DFT results

[r²SCAN] Cs2Li2SeTe (P4mm): volume per atom = 32.3 Å^3/atom
[SOGGA] rhombohedral AgSnP (R3m): hole conductivity effective mass (directional harmonic mean) = 0.292 m0, Hill-averaged shear modulus G_H = 16.61 GPa, Young's modulus (Voigt–Reuss–Hill average) = 45.05 GPa, elastic tensor component C11 = 73.77 GPa, elastic tensor component C12 = 21.20 GPa
[PET-OMAD-S (machine-learned potential)] Be4GeSn (R-3m): Hill-averaged shear modulus G_H = 20.07 GPa, Young's modulus (Voigt–Reuss–Hill average) = 55.86 GPa, elastic tensor component C11 = 120.2 GPa, elastic tensor component C12 = 68.52 GPa, elastic tensor component C13 = 64.57 GPa, elastic tensor component C33 = 137.8 GPa
[r²SCAN] tetragonal HfTi3Zn4 (I4/mmm): near-Fermi-level density of states (DOS, window half-width ≈ 0.4 eV) = 0.872 states/eV per atom, maximum phonon frequency at Γ (simulation cell) = 281.4 cm⁻¹
[PET-OMat-S (machine-learned potential)] cubic Ta3Au (Pm-3n), fixed Hf3Au cell: lowest Γ-point phonon frequency excluding acoustic modes (imaginary reported as negative) = 41.34 cm⁻¹
[HSE] rhombohedral Au8SeF6 (R-3): calculated electronic band gap = 0.00 eV
[GGA-PBEsol] orthorhombic TiMo2 (Cmcm): near-Fermi-level density of states (DOS, window half-width ≈ 0.2 eV) = 0.825 states/eV per atom, Hill-averaged shear modulus G_H = 73.31 GPa, Young's modulus (Voigt–Reuss–Hill average) = 197.2 GPa, Poisson's ratio (Hill) = 0.345, longitudinal sound speed in the polycrystalline material = 5.978 km s⁻¹, transverse wave speed c_T in a polycrystalline solid = 2.908 km s⁻¹
[optPBE-vdW] orthorhombic NbW2C2N (Amm2): volume per atom = 10.8 Å^3/atom
[PET-OMAD-S (machine-learned potential)] hexagonal ZrAl2 (P6/mmm): volume per atom = 17.7 Å^3/atom
[PET-OMAD-S (machine-learned potential)] monoclinic TiSi3O8 (C2/m) (remark: without LO-TO splitting): highest optical phonon frequency at Γ = 872 cm⁻¹
[PET-OMAD-S (machine-learned potential)] cubic Sc4PSe3 (Pm-3m), biaxial ε_∥ = -1%, (111) plane: volume per atom = 19.1 Å^3/atom
[r²SCAN] tetragonal PdPt3Ni4Ge2Si2 (I4mm): density ρ = 11.92 g/cm^3, average nearest-neighbor distance = 2.342 Å, lattice parameter along the a axis = 5.075 Å, unit-cell parameter c = 12.20 Å, average distance from Pt to its 13 nearest neighbors = 2.817 Å, average distance from Pd to its 13 nearest neighbors = 2.784 Å